amorphous InGaZnO4 of low density (5.24 g/cm³), Ga atom (bonded to 4 O; 3.82 Å from the defect) at interstitial H (charge -1; as H on metal; nearest metals Ga at 1.6 Å, Zn at 1.8 Å, Ga at 3.0 Å, Zn at 3.2 Å and Ga at 3.3 Å)
functional: LAK on r²SCAN geometries
remark: such values missed their lab check; a learned potential made the glass; usually not the lowest form at this charge
quadrupole coupling C_Q of ⁷¹Ga: 9.9 MHz